First-principles data

$\mathrm{W_{Hf}}$-$\mathrm{Va_{Hf}}$ in ZrHfO$_4$ (Pc, No. 7) (polar orthorhombic phase, Hf and Zr in alternate (001) planes, charge -1, spin 1/2, about C1 symmetry, nucleus: O with 1 Hf at 2.12 Å, 1 Zr at 2.15 Å and 1 O at 2.23 Å, with the most spin) was studied in r2SCAN on HSE06 geometries (remark: this charge is never the stable one; in a test radical the isotropic part was over 25% off the all-electron value), where its isotropic ¹⁷O hyperfine coupling a equals -94.0 MHz and its axial ¹⁷O hyperfine coupling b (A∥ = a + 2b) equals -121 MHz.

Within ωB97M-V without VV10//ωB97X-D3(BJ), gaseous WCl5(OSiMe3) (name: pentachloro(trimethylsiloxo)tungsten) is found to have a dipole moment of 5.27 D.

Within DFT (r2SCAN), a $\mathrm{Pt_{Sc}}$ center in AlSc (Pm$\bar{3}$m, No. 221) (remark: not checked against measurements; may not be converged with the cell's size) is found to have a solution energy (against bulk Pt and bulk Sc) of -0.76 eV.

the reaction Ru(Me-amd)2(CO)2(g) + 1/2 CH3OH(g) → Ru(s) + 4 HCN(g) + 5/2 CO(g) + 4 CH4(g) (Me-amd: N,N'-dimethylacetamidinate) was studied in ωB97M(2) with measured sublimation enthalpies (remark: the same calculation in ωB97M-V missed its lab check), where its reaction enthalpy at 298 K equals 3.66 eV.

Within hybrid DFT (HSE06), an interface-adjacent H interstitial in the SiO$_2$/GaN(1$\bar{1}$00) heterostructure (0.9 Å inside a-SiO$_2$ from interface 2, coordinated by 1 O (q = +1) or 1 Si (q = -1)) (remark: one site in one model; its depth differs with its charge) is found to have a net spin moment (charge state -1) of 0.00 μB, a length of the H atom's shortest bond, to Si (charge state -1) of 1.468 Å and an intrinsic atomic orbital (IAO) charge of the H atom (charge state -1) of -0.19 e.

Within r2SCAN ΔSCF on HSE06 geometries, an As atom (bonded to 1 H at 1.53 Å, 2 Ga at 2.49 to 2.50 Å and 1 In at 2.66 Å; bonded to the added H; 9.7 Å into the In0.5Ga0.5As from the other interface) at interstitial H (charge +1; 9.0 Å into the In0.5Ga0.5As from the interface) in a stack of Al$_2$O$_3$/In$_{0.5}$Ga$_{0.5}$As(001) stack (As-terminated substrate) (remark: atoms' shifts narrowly missed their lab check; one small model of the interface; the alloy is an ordered stand-in) is found to have a core-level As 3d binding-energy shift (relative to the mean line inside the In0.5Ga0.5As without the defect) of 0.88 eV.

a single Si adatom on Zr(0001) was studied in r2SCAN+rVV10 (remark: this method missed its lab check on barriers; the slab's magnetism may be an artefact), where its hopping diffusion barrier in the easiest direction equals 0.089 eV.

A Zn atom (neighbours O at 1.90, 1.92, 1.92 and 2.03 Å; nearest metal Zn at 2.88 Å; 2.3 Å from the defect) at interstitial H (charge +1; as a hydroxyl; nearest metals Zn at 2.3 Å, Zn at 2.3 Å, Zn at 2.4 Å, Zn at 2.6 Å and Zn at 2.9 Å) in amorphous gallium-zinc oxide (1:5 Ga:Zn) was studied in LAK on r2SCAN geometries (remark: such values missed their lab check; a learned potential made the glass), where its quadrupole coupling C_Q of ⁶⁷Zn equals 22.9 MHz and its field-gradient asymmetry η equals 0.50.

Pt on Al's site in wurtzite AlN (P63mc) (charge -1, spin 1, about Cs symmetry, nucleus: N with 4 Al at 1.90 to 1.91 Å, 3.05 Å from the atom with the most spin) was studied in PBEsol on HSE06 geometries, where its isotropic ¹⁴N hyperfine coupling a equals 6.88 MHz, its axial ¹⁴N hyperfine coupling b (A∥ = a + 2b) equals 1.08 MHz and its net spin on the atom (in its Voronoi cell) equals 0.050 electrons.

Within G₀W₀@r2SCAN + r2SCAN relaxation energies, Rh on Y's site in rhombohedral YOF (R-3m) (remark: less sure for a partly filled d or f shell; the carriers may be the host's own; a charge may not be stable; the host's gap may be too narrow; not converged with the cell's size; not checked against measurements) is found to have a transition level above valence band (-2/-3) of 6.36 eV.

The band of the symmetric Co-Cl stretch of Cl bonded to three Co (mixed with the motion of the slab's own bonds; one mode per cell) at the reacting site after the step HfCl4 → HfCl3* + Cl* on clean (0001) surface of cobalt (0.8 nm² supercell) was studied in r2SCAN+rVV10 (remark: the product may have lower forms), where its mean length of the stretching bonds equals 2.330 Å, its Cartesian force constant between the bond's two atoms (along the bond) equals 3.7 eV/Å² and its share of the named motion in the band equals 69 %.

Within DFT (LDA), a (111) rs-MgO/rs-ZnO SL (single R$\bar{3}$m domain at 0 K, 2 then 2 cation planes repeated, cell clamped at its stress-free dimensions, pseudocubic axes c ≥ b ≥ a) (remark: not checked against measurements; r2SCAN+rVV10 misses the rise in permittivity seen in real (Be,Mg)O films) is found to have a mean static permittivity of 15.4, a static permittivity normal to the layers of 13.6, a static permittivity along a of 15.4, a static permittivity along b of 15.4 and a static permittivity along c of 15.4.

Within rev-vdW-DF2 on r2SCAN+rVV10 geometries, the reaction Zn-O + HCl → Zn-Cl + H-O of one molecule with one Zn-O bond in amorphous Zn2SiO4 (at one 2.04 Å bond picked for a low transition state, with the attacked Zn bonded to 5 O, and the leaving O to 1 Si and 2 Zn at angles of 104° and 125° to the bond) (remark: the same calculation in r2SCAN+rVV10 missed its lab check on reaction energies; a learned potential made the glass; other bonds change too; the search is unsure in glasses with a metal; the molecule falls apart with no barrier; includes a settling of the glass itself) is found to have a reaction energy (from the free gas and the empty glass, negative if favourable) of -1.34 eV.

Germanium diffusion by exchange with a vacancy in TiRu (Pm$\bar{3}$m, No. 221) (substitutional on the Ru site, paired with V_Ru) was studied in DFT (r2SCAN) (remark: not checked against measurements), where its solute-vacancy binding energy (positive if they attract) equals 0.33 eV.

gaseous Ta(NtBu)(NMe2)2 (name: (tert-butylimido)bis(dimethylamido)tantalum) was studied in G0W0@ωB97X-D3(BJ)//ωB97X-D3(BJ) (remark: not checked against measurements), where its binding energy of occupied level 1 (counted from the highest, with levels of like energy grouped) equals 6.5 eV, its binding energy of occupied level 2 (counted from the highest, with levels of like energy grouped) equals 8.2 eV, its binding energy of occupied level 3 (counted from the highest, with levels of like energy grouped) equals 8.2 eV, its binding energy of occupied level 4 (counted from the highest, with levels of like energy grouped) equals 8.9 eV, its binding energy of occupied level 5 (counted from the highest, with levels of like energy grouped) equals 11.3 eV and its binding energy of occupied level 6 (counted from the highest, with levels of like energy grouped) equals 11.7 eV.

Within HSE06 on r2SCAN geometries, hexagonal SiC (4H, P6₃mc) containing 7.6×10²⁰ Be atoms/cm³ in place of 1.56% of the C atoms (periodic neutral impurity centers of 3m symmetry, pseudo-cubic site with a first shell of 4 Si, pristine r2SCAN lattice vectors, non-SOC calculation) (remark: not checked against measurements; another form is close in energy, and other methods may prefer it) is found to have a band velocity relative to the undoped band's (corrected for the array's band folding, valence band, at the level that one hole per dopant would reach) of 0.94, a spectral weight kept by the unfolded band (valence band, at the level that one hole per dopant would reach) of 77 %, a share of the band on Be (valence band, at the level that one hole per dopant would reach) of 0.6 % and a share of the band on the replaced atom before doping (valence band, at the level that one hole per dopant would reach) of 1.1 %.

An In atom (neighbours O at 2.07, 2.07, 2.10 and 2.15 Å; H at 1.81 Å; nearest metal Zn at 3.22 Å; 1.81 Å from the defect) at interstitial H (charge -1; as H on metal; nearest metals In at 1.8 Å, In at 1.9 Å, Zn at 2.7 Å, Zn at 3.4 Å and In at 3.4 Å) in amorphous phase of In-Ga-Zn-O with 5:1:3 cation stoichiometry was studied in HSE06 ΔSCF on r2SCAN geometries (remark: not checked against measurements; a learned potential made the glass; usually not the lowest form at this charge; includes a lasting rearrangement of the glass; without the cell's charged background, about 0.2 eV higher per unit of positive charge), where its core-level In 3d binding-energy shift (relative to its element's mean in the defect-free film) equals -0.32 eV.

A Hf atom (in Cl2Hf; bonded to 2 Cl, and to 3 O of the surface) of the adsorbed product of the step O-H* + O-HfCl3* → (O)2HfCl2* + HCl (earlier: HfCl4 binds at O-H and loses Cl as HCl) on hydroxylated monoclinic HfO2(001), with 7.6 bridging OH per nm² (coverage 0.95 per nm²) was studied in HSE06 ΔSCF on r2SCAN+rVV10 geometries (remark: its lab check passed, but had no case like this; the product may have lower forms; less sure for a transition metal in a compound), where its core-level Hf 4f7/2 binding-energy shift (relative to the substrate's own line) equals 0.26 eV.

CaNiIn4 (Cmcm) was studied in LAK (remark: not checked against measurements), where its ballistic conductance per area (across the (001) plane) equals 0.443 ×10¹⁵ S/m², its ballistic conductance per area (across the (100) plane) equals 0.545 ×10¹⁵ S/m², its ballistic conductance per area (across the (010) plane) equals 0.354 ×10¹⁵ S/m², its ballistic conductance per area (across the (110) plane) equals 0.538 ×10¹⁵ S/m², its ballistic conductance per area (across the (101) plane) equals 0.524 ×10¹⁵ S/m² and its ballistic conductance per area (across the (011) plane) equals 0.446 ×10¹⁵ S/m².

the AlH(CH$_3$)$_2$Cl + RuCl(CO)$_3$ → Al(CH$_3$)$_2$Cl + RuHCl(CO)$_3$ reaction with all species adsorbed on Al/Ru-terminated RuAl(110) was studied in rev-vdW-DF2 (remark: this method puts whole depositions too far uphill), where its reaction energy (each species adsorbed separately) equals 0.03 eV.

Within r2SCAN on HSE06 geometries, $\mathrm{Hf_{In}}$-$\mathrm{Mg_{In}}$ in c-In$_2$O$_3$ (charge +1, spin 1/2, on the In site with 6 O at a mean 2.18 Å and the In site with 6 O at a mean 2.19 Å, about C1 symmetry, nucleus: Mg with 6 O at 2.12 to 2.20 Å, part of the defect, 2.18 Å from the atom with the most spin) (remark: the isotropic part lacks core polarization) is found to have an isotropic ²⁵Mg hyperfine coupling a of 1.91 MHz and an axial ²⁵Mg hyperfine coupling b (A∥ = a + 2b) of -0.17 MHz.

antimony interstitial in amorphous La$_2$O$_3$ (mean over the most stable site of each cell) was studied in DD-PBE0 on r2SCAN geometries (remark: not checked against measurements; a learned potential made the glass; this method may prefer other sites; charge or spin leaves the guest in some cells; an electronic state is unsure; a charge between them is left out, as it didn't stay on the guest), where its transition level above valence band (+5/+3) equals 1.56 eV.

Within RPBE on rescaled PBEsol geometries, the B step (close-packed, with a triangular microfacet) on the (111) surface of Rh (Fm$\bar{3}$m, No. 225) (no reconstruction, monolayer-high) (remark: not checked against measurements; not resolved from the numerical error) is found to have a step-step repulsion coefficient A (in an energy per length of A/w² for terraces of width w) of 146 meV Å.

Hf$_{0.5}$Zr$_{0.5}$O$_2$ (T phase, P42/nmc symmetry) (lattice-matched to the polar phase's (101) plane under -3% biaxial strain, own minimum-energy orientation, cation disorder from a single Hf$_{16}$Zr$_{16}$O$_{64}$ SQS) was studied in r2SCAN+rVV10, where its mean bond length of O equals 2.122 Å.